DFT results

gaseous Ir(NH3), name: ammineiridium by binary-encounter-Bethe (BEB) theory on Hartree-Fock orbitals with an ωB97M-V threshold (remark: not checked against measurements; Hartree-Fock's electronic state may differ from DFT's) => ionization rate constant K_iz for Maxwellian electrons at T_e = 2 eV 1.5e-15 m³/s, ionization rate constant K_iz for Maxwellian electrons at T_e = 3 eV 7.2e-15 m³/s, ionization rate constant K_iz for Maxwellian electrons at T_e = 5 eV 3e-14 m³/s, ionization rate constant K_iz for Maxwellian electrons at T_e = 10 eV 1.1e-13 m³/s
electron-impact dissociative attachment of SbFCl₂ gas forming SbCl₂ and F⁻ by CCSD(T)//ωB97X-D3(BJ) (remark: not checked against measurements) => thermodynamic energy threshold E_thr at 0 K 1.35 eV
Rh(111) (clean surface), C atom (bonded to 3 H and Al) of intact adsorbed AlMe2(OiPr), at a coverage of 1.01/nm² by RPBE ΔSCF on r2SCAN+rVV10 geometries (remark: its lab check passed, but had no case like this; partly dissociated, with a bond stretched by over 18%; at best metastable, as a reacted form is lower) => C 1s core-level binding energy relative to E_F (calibrated against one experimental peak) 283.27 eV
β-phase Ga₂O₃(010) surface after hydroxylation, with areal densities of 5.8 nm⁻² for terminal OH and 5.8 nm⁻² for bridging OH, reaction O-GaEt2* + H2O → O-GaEt(OH)* + C2H6 (co-reactant's ligand exchange; following O-H* + GaEt3 → O-GaEt2* + C2H6; the grafted Ga is bonded to one O and one OH of the surface), 1.37 nm² simulation cell by RPBE//r2SCAN+rVV10 (remark: not checked against measurements) => energy of adsorption before reaction, with negative values for bound states -0.15 eV, reaction energy ΔE, separated reactants → separated products -1.46 eV, overall reaction energy at the best site found, separated reactants to separated products -1.89 eV, E(adsorbed products) − E(separated reactants), before desorption -1.30 eV, energy required to desorb the gaseous product -0.16 eV
interstitial O at the Σ5 (310)[001] symmetric tilt grain boundary in θ-CuAl2, one impurity atom per 0.91 nm² by RPBE (remark: not checked against measurements) => Δ(2γ_int) per solute atom in the Rice-Wang model, solute in the as-cleaved position (negative = embrittling) 0.00 eV
partially F-terminated AlN(0001) (three F to every four top Al atoms), surface F atom (bonded to Al, and to Hf of the adsorbate; 0.2 Å below the adsorbate-free surface's top heavy atom; one of 2 alike) beside intact adsorbed HfCl4, at a coverage of 1.00/nm² by HSE06 ΔSCF on r2SCAN+rVV10 geometries (remark: its lab check passed, but had no case like this; the slab has an unscreened polarization field; the slab's own field lowers the top's lines by roughly 0.55 eV against the substrate's; a bond of the surface opens) => fluorine 1s ionisation energy referred to the adsorbate-free surface's vacuum level after calibration against a single measured line 692.43 eV
HfO2/SiO2 on Si(001) (model 2), Si dangling bond (backed by two Si and one O) (charge -1; 0.2 Å into the Si from the Si/SiO2 interface at the channel's upper face; nearest its centre are Si at 0.0 Å, O at 1.7 Å and Si at 2.4 Å) in a stack by PBEsol on HSE06 geometries (remark: atoms' shifts narrowly missed their lab check; one small model of the interface) => defect-induced O 1s XPS binding energy shift in the initial-state approximation for the one atom of the highest-valued of 3 types located 4.2 Å from the center of the defect -0.08 eV
the gas-phase dissociative ionization e⁻ + Nb(NtBu)(OH)2 → Nb(NtBu)(OH) + OH⁺ + 2 e⁻ by B2GP-PLYP-D3(BJ)//ωB97X-D3(BJ) (remark: not checked against measurements; a ground state's spin is unsure) => thermodynamic energy threshold E_thr at 0 K 18.34 eV